First-principles data

With HSE06 on r2SCAN geometries, we obtain for an O atom (neighbours Ga at 1.89 Å (which has 4 O), Ga at 1.90 Å (4 O), Ga at 2.02 Å (4 O); 1.98 Å from the defect) at an O vacancy (charge 0; the missing O was bonded to 3 Ga; nearest metals Ga at 1.5 Å, Ga at 1.7 Å, Ga at 1.9 Å, Ga at 3.6 Å and Ga at 3.6 Å) in amorphous indium-gallium oxide (1:5 In:Ga) (remark: such values missed their lab check; a learned potential made the glass) a quadrupole coupling C_Q of ¹⁷O of 4.82 MHz and a field-gradient asymmetry η of 0.61.
Calculations on an O atom (bonded to 2 Ga and 1 Zn; to 3 Ga without the defect; 3.48 Å from the defect) at an O vacancy (charge 0; the missing O was bonded to 3 Ga and 1 Zn; nearest metals Ga at 1.4 Å, Ga at 1.8 Å, Zn at 2.6 Å, Ga at 2.8 Å and Ga at 3.5 Å) in amorphous Ga-Zn oxide (Ga:Zn = 5:1) with DFT (r2SCAN) (remark: such values missed their lab check; a learned potential made the glass; includes a lasting rearrangement of the glass) yield a quadrupole coupling C_Q of ¹⁷O of 5.02 MHz and a field-gradient asymmetry η of 0.32.